compound	symmetry	theory	magnetization M [μ_B/atom]
Ba1 O6 Pd1 Sb1	P312	r2SCAN	0.1
Sr3Ga2	P4/mbm	r2SCAN	0.1